First-principles data

Calculations on PrTeCl in P4/nmm, no. 129 with r²SCAN+rVV10 yield a band centre from the valence band top (filled shells, Cl 3p) of -4.53 eV.

Calculations on Tl3CeF6 in P21/c, no. 14 with r²SCAN+U yield a calculated band gap of 1.45 eV.

Calculations on HfFe4P12 in Im-3 with DFT-r2SCAN yield an interband ε2 (3 eV) of 20 and an interband ε2 (5 eV) of 19.

Calculations on SrCuBi in P63/mmc with DFT-HSE06 yield a calculated least direct gap of 0.25 eV and a calculated band gap with spin-orbit coupling of 0.00 eV.

With DFT-HSE06, we obtain for Ni2Rh6Zn in C2/c, no. 15 a calculated band gap of 0.00 eV.

With r²SCAN+rVV10, we obtain for TaNi2Te2Se in P21/m, no. 11 an elastic constant (C11) of 33.1 GPa, an elastic constant (C12) of 25.8 GPa, an elastic constant (C13) of 20.3 GPa, an elastic constant (C22) of 86.9 GPa, an elastic constant (C23) of 37.7 GPa and an elastic constant (C33) of 97.0 GPa.

Calculations on Lu(TeO3)F in P21/m, no. 11 with DFT-r2SCAN yield an electrons per atom (filled shells, Te 5p) of 1.9, a band centre from the valence band top (filled shells, Te 5p) of -3.94 eV, an electrons per atom (filled shells, O 2p) of 5.0, a band centre from the valence band top (filled shells, O 2p) of -2.37 eV, an electrons per atom (filled shells, F 2p) of 5.6 and a band centre from the valence band top (filled shells, F 2p) of -3.77 eV.

With r²SCAN+U, we obtain for K2SrPuF8 in I-4m2, no. 119 a formation energy of -3.76 eV/atom.

With DFT-r2SCAN, we obtain for SrMg3Ga in P21/m, no. 11 a shear modulus of 23.7 GPa, a Young's modulus of 57.8 GPa, a Poisson ratio of 0.22, a density of 2.90 g/cm³, a hydrostatic bulk modulus of 34.6 GPa and a universal anisotropy index of 0.61.

Calculations on YRhPt2Ge2 in P-3m1, no. 164 with DFT-r2SCAN yield an interband ε2 (0.5 eV) of 26, an interband ε2 (0.75 eV) of 23, an interband ε2 (1 eV) of 31, an interband ε2 (1.25 eV) of 29, an interband ε2 (1.5 eV) of 23 and an interband ε2 (2 eV) of 13.

Calculations on Sc4SnN2S in P-6m2, no. 187 with DFT-r2SCAN yield an elastic constant (C11) of 254 GPa, an elastic constant (C12) of 69.5 GPa, an elastic constant (C13) of 66.0 GPa, an elastic constant (C33) of 261 GPa and an elastic constant (C44) of 89.3 GPa.

With DFT-r2SCAN, we obtain for Ag2AuZn2 in C2/m a resistivity times mean free path along worst axis of 13.2 ×10⁻¹⁶ Ω m².

With DFT-r2SCAN, we obtain for Ca3In4Sn in Cmcm, no. 63 a reflectance (450 nm) of 63 %, a reflectance (550 nm) of 58 %, a reflectance (633 nm) of 56 % and a reflectance (650 nm) of 57 %.

With r²SCAN+U+rVV10, we obtain for TlGeVI6 in P312 a volume of 38.2 Å³/atom.

With r²SCAN shifted to the HSE06 gap, we obtain for Dion–Jacobson perovskite RbSr2Nb3O10 an onset of direct absorption at 1 per μm of 4.02 eV, a calculated onset above band gap of 1.11 eV, an onset of direct absorption at 10 per μm of 5.09 eV, a direct absorption at 589 nm of 0.00 per μm and an efficiency of an ideal solar cell 0.5 μm thick by direct absorption of 0.0 %.

With DFT-r2SCAN, we obtain for HfTiAg2 in P4mm, no. 99 a shear modulus of 51.8 GPa, a Young's modulus of 136 GPa, a Poisson ratio of 0.31, a density of 10.1 g/cm³, a hydrostatic bulk modulus of 120 GPa and a universal anisotropy index of 1.4.

Calculations on NaVOF4 in P21/c, no. 14 with r²SCAN shifted to the HSE06 gap yield an onset of direct absorption at 1 per μm of 5.45 eV, a calculated onset above band gap of 0.08 eV, an onset of direct absorption at 10 per μm of 6.23 eV, a direct absorption at 589 nm of 0.00 per μm and an efficiency of an ideal solar cell 0.5 μm thick by direct absorption of 0.0 %.

With r²SCAN+rVV10, we obtain for hydrogen silsesquioxane (H2Si2O3) in R-3, no. 148 a calculated band gap of 6.82 eV.

Calculations on LaPd3Ge2 in P63/mmc, no. 194 with DFT-r2SCAN yield a formation energy of -0.78 eV/atom.

Calculations on Ni3PdZn4 in R-3m, no. 166 with DFT-r2SCAN (remark: elastically unstable) yield an elastic constant (C11) of 269 GPa, an elastic constant (C12) of 127 GPa, an elastic constant (C13) of 97.4 GPa, an elastic constant (C33) of 294 GPa, an elastic constant (C44) of 23.3 GPa and an elastic constant (C14) of -56.7 GPa.

Calculations on TiTa3Ga2C2 in P3m1 with DFT-r2SCAN yield a colour CIELAB (L*) of 74, a colour CIELAB (a*) of 3, a colour CIELAB (b*) of -1 and a colour CIELAB (C*) of 3.

With DFT-r2SCAN, we obtain for Ba9Mg4H in I4/m, no. 87 a states at the Fermi level of 0.83 per eV per atom.

With r²SCAN+rVV10, we obtain for SbAsS3 in Pnma an electron density of states mass of 0.47 m_e, an effective density of conduction states at 300 K of 8.1e+18 per cm³, a distance to the next conduction band of 0.02 eV, a hole mass of 1.0 m_e, a hole density of states mass of 2.4 m_e and an effective density of valence states at 300 K of 9.2e+19 per cm³.

With DFT-r2SCAN, we obtain for Mg8Pt2Ag in C2/m, no. 12 a unscreened plasma energy of free electrons of 5.55 eV, a least unscreened plasma energy over polarisations of 4.78 eV, a lowest plasmon of 10.15 eV, a plasmonic quality −ε1/ε2 at 633 nm of 1.4, a sunlight absorbed by an opaque piece of 21 % and a daylight through a 10 nm film of 27 %.